Formula  Space group  System  experiment  Method  Remark  Result
trigonal GaVC2  P3m1, No. 156  -  -  PET-OMAD-S (machine-learned potential)  -  polycrystalline shear modulus in the Voigt-Reuss-Hill approximation 48.93 GPa; isotropic Young's modulus in the Voigt–Reuss–Hill (VRH) scheme 133.7 GPa; elastic tensor component C11 251.7 GPa; elastic tensor component C12 153.5 GPa; elastic tensor component C13 114.6 GPa; elastic tensor component C33 237.0 GPa
tetragonal CsRb4Fe3O6  I-42d, No. 122  -  -  PBE+U  -  net magnetization 0.2 μ_B/atom
monoclinic Bi2Sb2P3I3  Cm, No. 8  +1% (001) biaxial strain  -  optB86b-vdW  -  density of states N(E) averaged over approximately EF ± 0.2 eV 0.350 states/eV per atom
cubic Os2FeSn  Fm-3m, No. 225  -  -  PET-OMat-S (machine-learned potential)  -  cell volume per atom 15 Å³/atom
cubic CaRh2O4  Fd-3m, No. 227  +3% shear, axes [001] and [110]  -  PET-OMat-S+D3(BJ) (machine-learned potential)  -  strain energy per atom 1.588 meV/atom; shear stress σs 1.492 GPa
monoclinic ZrTiN2O  Cm, No. 8  -  -  DFT-HSE06  -  calculated energy gap 2.3 eV
hexagonal TiTaN2  P-6m2, No. 187  at p = 8 GPa  -  PET-MAD-S 1.6 (machine-learned potential)  -  cell volume per atom 10 Å³/atom
HfWN2  P3m1  -  -  DFT-r2SCAN  -  lowest zone-center optical phonon frequency (negative if imaginary) 84.11 cm^-1
cubic SnSiO4  F-43m, No. 216  -  -  PW91  -  calculated energy gap 2.9 eV
orthorhombic HfSi2CGe2  Imm2, No. 44  -  -  DFT-PBEsol  -  ρ 5.927 g/cm^3; mean nearest-neighbour distance 2.177 Å; lattice parameter a 3.136 Å; lattice parameter b 3.884 Å; cell length c 18.03 Å; average Hf-site bond length (2 nearest neighbors) 2.158 Å
Fe  Fm-3m  -  Fe (Im-3m): Poisson's ratio 0.29 (Armco iron), longitudinal speed of sound 6 km/s, transverse speed of sound 3240 m/s (293 K), Debye temperature 457 K (calorimetric, from low-temperature heat capacity)  DFT-PBEsol  doubtful  νH 0.244; isotropic aggregate VP 7.811 km s⁻¹; shear sound speed (polycrystalline) 4.544 km s⁻¹; Debye temperature (elastic) 699.4 K
trigonal PbCd2SSe2  P-3m1, No. 164  +3.6% (0001) biaxial strain  -  AM05  -  lowest zone-center optical phonon frequency (negative if imaginary) -45.21 cm^-1
tetragonal CoAgAl2  P4/mmm, No. 123  -  -  DFT-r2SCAN  -  cell volume per atom 14 Å³/atom
rhombohedral MgZnHf2O6  R3, No. 146  -  -  DFT-r2SCAN  without LO-TO splitting  highest-frequency Γ mode without LO–TO splitting 672 cm^-1
ScInGa2O6  P3m1  +1% biaxial strain in the (0001) plane  -  DFT-PBEsol  -  average electron effective mass 0.23 m₀
hexagonal Ti3Co3Ge2Si  P-62m, No. 189  -  -  PET-OMat-S (machine-learned potential)  -  cell volume per atom 13 Å³/atom